Simulation summary

Within HSE06 on r²SCAN geometries, an O atom (bonded to 2 In and 2 Zn at 1.98 to 2.27 Å) in amorphous InGaZnO4 (cooled at 270 K/ps) (defect-free, quenched sample 5) (remark: such values missed their lab check; a learned potential made the glass; the sign means little, as η is near 1) is found to have an oxygen-17 quadrupolar coupling C_Q of 1.21 MHz.